At the HSE06 level, a (110)-oriented surface of LaZnSi (I4₁md, tetragonal) (7.5 Å slab) (remark: doubtful: it includes the strain energy of another functional's geometry) shows a γ_surf of 1.2 J/m2. According to r2SCAN+rVV10, a (010)-oriented surface of GaAlS₂Se (Cm, monoclinic) (9.3 Å slab) (remark: doubtful: the cells may differ in a second way, such as a distortion that only some of them made, so their differences needn't come from the stated change) has a γ_surf of 0.6 J/m2. At the r2SCAN+D3(BJ) level, a (100)-oriented surface of Mg₃Pt₇ (C2/m, monoclinic) (13.9 Å slab) shows a γ_surf of 2.0 J/m2. At the rev-vdW-DF2 level, a (101)-oriented surface of Y₅Pd₄In (P4/mmm, tetragonal) (6.9 Å slab) (remark: doubtful: it includes the strain energy of another functional's geometry) shows a γ_surf of 1.5 J/m2. According to r2SCAN, a (0001)-oriented surface of MgCoO₃ (R3̄, rhombohedral) (9.0 Å slab) has a γ_surf of 0.9 J/m2. At the PBEsol+D3(BJ) level, a (100)-oriented surface of MgZn₃O₄ (I4/mmm, tetragonal) (8.5 Å slab) (remark: doubtful: it includes the strain energy of another functional's geometry) shows a γ_surf of 1.5 J/m2. At the PBEsol+SOC level, the (101) surface of CoIn2 (I4/mcm) (6.3 Å film) (remark: doubtful: the cells may differ in a second way, such as a distortion that only some of them made, so their differences needn't come from the stated change) shows a γ_surf of 1.0 J/m2. At the LDA level, the (100) surface of U2Ni2Sn (P4/mbm) (6.7 Å film) (remark: doubtful: it includes the strain energy of another functional's geometry) shows a γ_surf of 1.9 J/m2. At the r2SCAN+rVV10 level, a (112̄0)-oriented surface of ScAuSi (P6̄m2, hexagonal) (8.4 Å slab) (remark: doubtful: it includes the strain energy of another functional's geometry) shows a γ_surf of 1.8 J/m2. According to r2SCAN, the (101) surface of BaSr2Sc2O6 (I4/mmm) (4.0 Å film) has a γ_surf of 0.8 J/m2. According to LDA, a (112̄0)-oriented surface of InGa₄As₂Sb₃ (R3m, rhombohedral) (6.4 Å slab) (remark: doubtful: it includes the strain energy of another functional's geometry) has a γ_surf of 0.7 J/m2. According to r2SCAN+D3(BJ)-ATM, the (001) surface of LaAuZn2 (Cmcm) (6.8 Å film) (remark: doubtful: it includes the strain energy of another functional's geometry) has a γ_surf of 1.2 J/m2. At the PBEsol level, a (100)-oriented surface of Pb₅S₄Te (Immm, orthorhombic) (8.5 Å slab) shows a γ_surf of 0.3 J/m2. At the SCAN+rVV10 level, the (110) surface of Ta3W2Mo (P4/mmm) (6.8 Å film) (remark: doubtful: it includes the strain energy of another functional's geometry) shows a γ_surf of 3.4 J/m2. At the r2SCAN+D4 level, a (010)-oriented surface of Ga₂AlB₂P₅ (Cm, monoclinic) (7.1 Å slab) shows a γ_surf of 1.1 J/m2. According to HSE06, a (110)-oriented surface of MoCu₅ (P4/mmm, tetragonal) (3.6 Å slab) (remark: doubtful: it includes the strain energy of another functional's geometry) has a γ_surf of 1.6 J/m2.